formula, space group, system, functional, hole mobility μh in the channel direction [cm²/Vs]
ordered Ge0.75Si0.25, P-4m2, "carriers: holes, level: full, length: 16, thickness: 5, oxide: 1, gates: 2, supply: 0.7, off: -8", "PBEsol, with HSE06's band energies", 1860